First-principles data

orthorhombic In₂SbSe₅ in Cmmm
functional: r2SCAN+rVV10
formation energy: -0.40 eV per atom

monoclinic FeLu₄O₁₀Sb in P2₁/c
functional: r2SCAN+U
density: 8.18 g/cm³
energy above competing phases: 85 meV/atom

orthorhombic CuSSbTe in Pnma
functional: vdW-DF3-opt2
formation energy: -0.16 eV per atom

LiY2O2N in R3m
functional: AFQMC on cohesion (with the RPA's size correction)
cohesive energy by AFQMC: 6.18 eV per atom
share of the cohesive energy that comes from correlation: 33 %

rhombohedral Ag₂CoGe₂Te₅ in R3̄m
functional: r2SCAN+rVV10
volume: 24.2 Å³ per atom

tetragonal CrHfTe in P4/nmm
functional: r2SCAN+rVV10
volume: 21.7 Å³ per atom

hexagonal C₃OsRe₄W in P6₃mc
functional: a learned potential, quasi-harmonic to first order, on a structure that the potential relaxed and DFT didn't
thermal expansion along c at 300 K by a learned potential: 4.6 10⁻⁶/K

rhombohedral SiTe₃ in R3
functional: r2SCAN+rVV10
volume: 34.0 Å³ per atom